Computed values

Calculations on a sheet of Zr3S5Te with r2SCAN+D3(BJ) yield an IP of 6.24 eV.